{"formula": "Ca6HfSe6S2", "sg": "I4/mmm, no. 139", "xc": "r²SCAN0", "remark": "doubtful: it includes the strain energy of another functional's geometry", "energy of mixing from Ca6HfS8 and Ca6HfSe8 in the Fm-3m structure [meV/atom]": 8.003}